| compound | space group | theory | result |
|---|---|---|---|
| CuMgF6 | P312 | HSE06 | largest absolute integrated magnetization in any Cu atomic sphere 0.58 μ_B; largest absolute integrated magnetization in any F atomic sphere 0.14 μ_B |
| Y4PdZn2Al | R-3m | r2SCAN | reflectance at 450 nm 48 %; reflectance at 550 nm 47 %; reflectance at 633 nm 49 %; reflectance at 650 nm 49 % |
| PrRhIn | P-62m | r2SCAN | Pr 5d electron count per atom (filled states) 2.2; centroid of the occupied Pr 5d PDOS (E_F = 0) -2.20 eV; Rh 4d electron count per atom (filled states) 8.4; centroid of the occupied Rh 4d PDOS (E_F = 0) -2.08 eV; In 5s electron count per atom (filled states) 1.1; centroid of the occupied In 5s PDOS (E_F = 0) -5.77 eV |
| Cs2RbPuO5 | Immm | r2SCAN | energy separation to the next valence band of the same spin 0.06 eV |